- Hf2ZrVSi4 (Pmm2): GGA-PBEsol volumetric mass density 7.767 g cm⁻³, avg. NN distance r_NN 2.596 Å, a-axis length 3.678 Å, length of lattice vector b 7.449 Å, lattice parameter c 4.772 Å, ⟨d_NN⟩ (V site, 12-fold coordination) 2.862 Å